First-principles data

HSE06 predicts that RhGeO₄ (I4₁md, No. 109) has a calculated band-gap energy of 0.45 eV.
HSE06 predicts that Na₃Nd₂DySe₆ (C2/m, No. 12) (remark: 4f levels left out) has a calculated band-gap energy of 2.55 eV.
HSE06 gives ReSbO₂F₈ (P2₁/c, No. 14) a calculated band-gap energy of 5.63 eV.
HSE06 predicts that GeNb₃S₆ (P6₃/mcm, No. 193) has a calculated band-gap energy of 0.00 eV.
HSE06 gives Au4BrCl3 (Cmm2) a calculated band-gap energy of 2.76 eV.
r²SCAN predicts that Sr₃NiAg (C2/m, No. 12) has a calculated band-gap energy of 0.00 eV.
HSE06 predicts that CsCeThTe₆ (Amm2, No. 38) has a calculated band-gap energy of 0.00 eV.
HSE06 gives Sc₈CTe₄Se₃ (R3̄m, No. 166) a calculated band-gap energy of 0.00 eV.
HSE06 predicts that Ni₂InAs (Pbcm, No. 57) has a calculated band-gap energy of 0.00 eV.
r²SCAN gives Pd4In3Al (P4/mmm) a calculated band-gap energy of 0.00 eV.
HSE06 gives AgCuSe (Cm, No. 8) a calculated band-gap energy of 0.97 eV.
HSE06 predicts that SrFeCmHfO₆ (F4̄3m, No. 216) has a calculated band-gap energy of 3.73 eV.